DFT results

According to vdW-DF2, MoCl5 adsorbed on bare RuAl(110) (coverage 1.00 per nm², intact) (remark: at best metastable, as a reacted form is lower in r2SCAN+rVV10) has a minimum Mo-Al distance between adsorbate Mo and surface Al of 2.70 Å.